Computed values

monoclinic PdAu2Bi2Sb2 (C2/m); r2SCAN+rVV10; reflectance (450 nm) 63 %; reflectance (550 nm) 65 %; reflectance (633 nm) 64 %; reflectance (650 nm) 65 %
triclinic ZnMnP2O7 (P-1); HSE06 hybrid DFT; sizes of the largest moments within atomic spheres (Mn) 4.23 μB